{"formula": "AP-stacked heterobilayer of GaSe-structured AlSe over ZrS2 with the AbC AccA stacking sequence", "case": "sites lettered from the bottom, anions in capitals, strained to a common lattice", "xc": "DFT (LDA)", "remark": "not checked against measurements", "valence band maximum relative to the vacuum above [eV]": -6.014, "conduction band minimum relative to the vacuum above [eV]": -5.388}
{"formula": "La/Ga co-doped BaTiO3 perovskite (2 La replacing Ba and 2 Ga replacing Ti per 8 f.u.)", "case": "one quasi-random cell, stress-free, space group Cm, pseudocubic axes a ≤ b ≤ c", "xc": "DFT (LDA)", "remark": "not checked against measurements", "lattice constant a [Å]": 3.911, "lattice constant b [Å]": 3.921, "lattice constant c [Å]": 3.921, "volume per formula unit [Å³]": 60.13, "mean bond angle at the anions that join octahedra [degrees]": 175.4, "largest deviation of a cell angle from 90° [degrees]": 0.1}
{"formula": "product adduct in the gas-phase ligand-exchange reaction of SiBr4 with AlI3 to give SiBr3I and AlBrI2", "case": "singlet", "xc": "r2SCAN-D4//ωB97X-D3(BJ)", "remark": "not checked against measurements", "enthalpy at 298 K relative to the separated reactants [kJ/mol]": -23.8}
{"formula": "a-In–Ga–Zn–O with cation ratio In:Ga:Zn = 1:3:6", "case": "Zn atom (bonded to 4 O; 3.08 Å from the defect) at an O vacancy holding two H (charge +2; as one H on metal and a hydroxyl; the missing O was bonded to 4 Zn; nearest metals Zn at 1.8 Å, Zn at 2.1 Å, Zn at 2.7 Å, Zn at 2.9 Å and Ga at 3.5 Å)", "xc": "DFT-r2SCAN", "remark": "not checked against measurements; a learned potential made the glass; without the cell's charged background, about 0.2 eV higher per unit of positive charge; with the core hole its sign may differ", "initial-state Zn 1s binding-energy shift (relative to its element's mean in the defect-free film) [eV]": 0.35, "initial-state Zn 1s binding-energy shift (relative to the same atom without the defect) [eV]": -0.04}
{"formula": "a single Ti adatom at an A step (with a square microfacet) of Mg(0001)", "xc": "DFT-PBEsol", "remark": "the adatom is metastable, as it's lower once it enters or rearranges the surface", "energy at the step's foot relative to the terrace [eV]": -0.919}
{"formula": "decomposition of Si3H8* to SiH3SiH2* + SiH3* on Si-terminated TaSi2(10-12) with an overlayer of 11.8 Si atoms nm⁻²", "case": "1.53 nm² cell", "xc": "rev-vdW-DF2", "remark": "this method missed its lab check on clean surfaces' barriers", "activation barrier from the adsorbed reactant [eV]": 0.97, "reverse activation barrier from the separately adsorbed products [eV]": 2.26, "energy of the transition state relative to the gas-phase reactant [eV]": 0.31}
{"formula": "ordered GeSe0.25S0.75", "sg": "P-1, No. 2", "case": "Mo incorporated on the Ge sublattice (Mo_{Ge}), an ordered alloy, on the 2i site with 3 S neighbours at a mean 2.44 Å", "xc": "r2SCAN+rVV10", "distance from the Mo atom to its nearest neighbour, S (charge -2) [Å]": 2.43, "displacement of the Mo atom from the lattice site (charge -2) [Å]": 0.86}
{"formula": "gaseous TiHCl3", "case": "name: trichlorohydridotitanium", "xc": "binary-encounter-Bethe (BEB) theory on G0W0 levels//ωB97X-D3(BJ)", "remark": "not checked against measurements", "electron-impact ionization rate coefficient (Maxwellian electrons, kT = 2 eV) [m³/s]": 2e-16, "electron-impact ionization rate coefficient (Maxwellian electrons, kT = 3 eV) [m³/s]": 2.2e-15, "electron-impact ionization rate coefficient (Maxwellian electrons, kT = 5 eV) [m³/s]": 1.7e-14, "electron-impact ionization rate coefficient (Maxwellian electrons, kT = 10 eV) [m³/s]": 9.4e-14}
{"formula": "wurtzite ZnO doped with 25% Cd on the cation sites", "case": "(0001) film at +1% biaxial strain, one quasi-random Zn36Cd12O48 cell, uniform polarization reversal through the layered hexagonal structure", "xc": "r2SCAN+rVV10", "mean travel of the anions relative to the cations [Å]": 1.164, "effective charge of an anion over its travel [e]": -2.03}
{"formula": "gaseous Sn(allyl)", "case": "name: (allyl)tin", "xc": "binary-encounter-Bethe (BEB) theory on G0W0 levels//ωB97X-D3(BJ)", "remark": "not checked against measurements", "electron energy at the peak of the ionization cross section [eV]": 58}
{"formula": "amorphous GaZnO_x (Ga/Zn = 1/2)", "case": "O atom (bonded to 2 Ga and 1 Zn; 3.05 Å from the defect) at an O vacancy (charge +2; the missing O was bonded to 3 Zn; nearest metals Zn at 1.8 Å, Zn at 1.9 Å, Ga at 3.0 Å, Ga at 3.1 Å and Ga at 3.2 Å)", "xc": "DFT-r2SCAN", "remark": "such values missed their lab check; a learned potential made the glass; includes a lasting rearrangement of the glass", "quadrupole coupling C_Q of ¹⁷O [MHz]": 5.72, "field-gradient asymmetry η": 0.60}
{"formula": "Ge(111) whose top-layer Ge atoms each carry one H", "case": "etch step (*Ge)2GeI2 + I(g) → (*Ge)GeI3 + *Ge• (I• breaking the Ge-Ge back bond; once the site has reacted with 1 HI), 1.25 nm² cell", "xc": "HSE06-D3(BJ)//r2SCAN+rVV10", "remark": "not checked against measurements; its electronic state is in doubt; without the halogen atom's spin-orbit coupling", "reaction energy (from the separated reactants to the product) [eV]": -0.58}